DFT results

r2SCAN run on MoMn3B4 in Pm finished: net moment = 0.91 μB/atom
r2SCAN run on Fe3Rh5 in Cmmm finished: net moment = 1.65 μB/atom
r2SCAN run on UNiPN in P4/nmm finished: net moment = 0.00 μB/atom
r2SCAN run on YMn₂Si₂ in I4/mmm finished: net moment = 0.00 μB/atom